We ran r²SCAN on r²SCAN+rVV10 geometries on a surface Ru atom (bonded to 9 Ru, and to Cl of the adsorbate; level with the adsorbate-free surface's top heavy atom; one of 3 alike) beside the adsorbed product of the step MoO2Cl2 → MoO2Cl* + Cl* on bare Ru(0001) (coverage 0.99 per nm²) (remark: the product may have lower forms) and found that its Bader atomic charge q(Ru) in the electronic ground state is 0.10 e and its Bader charge on Ru in the core-hole state, including the charge of the hole is -0.19 e.